Simulation summary

At the DFT (PBE) level, Al₃B₂P₂As₃ in R3m, rhombohedral ((112̄0)-plane biaxial strain: -1%) shows a lattice constant c of 46.10 Å, a density of 3.513 g/cm³, a mean distance to the nearest neighbour of 2.184 Å, a shortest distance from As to its first shell of neighbours of 2.077 Å, a longest distance from As to its first shell of neighbours of 2.465 Å and a strain normal to the (11-20) plane of 0.570 %. At the optB88-vdW level, ordered MoS₀.₇₅Te₁.₂₅ in Cm, monoclinic (under uniaxial strain of -1.2% in the [010] direction) shows a calculated smallest direct gap of 0.796 eV. According to DFT (r2SCAN), Nb₅TaC₃N₃ in Cm, monoclinic has a density of states within about 0.4 eV of the Fermi level of 0.370 states/eV per atom. According to DFT-LDA, InMg₅ in P6̄2m, hexagonal (under uniaxial strain of -1.5% in the [0001] direction) has a calculated band gap of 0.00 eV. According to DFT (PBE), WZrMn₂O₈ in Amm2, orthorhombic has a volume of 13.9 Å³/atom. At the PBE+U level, Cu₅PtGd in Pnma, orthorhombic shows a net magnetic moment of 1.02 μB/atom. Experiment gives FeCo (phase not stated) a band gap of 0 eV (metallic, no gap). At the TPSS level, FeCo in C2/c, monoclinic shows a calculated band gap of 0.00 eV. According to DFT-LDA, SnCdCl₄ in C2/m, monoclinic has a formation energy of -1.16 eV/atom. According to MACE-MPA-0 (machine-learned potential), IrRuCr₆N₂ in P4/mmm, tetragonal has an elastic constant C44 of 90.72 GPa. At the DFT (PBEsol) level, ω-titanium shows a lowest optical phonon at the zone centre (negative if imaginary) of 136.6 cm⁻¹. At the DFT (PBE) level, Mg2Zn3O5 in C2/m shows a shortest distance from Zn to its first shell of neighbours of 2.139 Å and a longest distance from Zn to its first shell of neighbours of 2.203 Å. At the SevenNet-0 (machine-learned potential) level, ordered Hf₀.₂₅Zr₀.₇₅O₂ in P4̄m2, tetragonal ((001)-plane biaxial strain: -2.4%) shows an energy relative to the unstrained cell of 21.37 meV/atom and a mean in-plane stress, positive in tension of -12.44 GPa.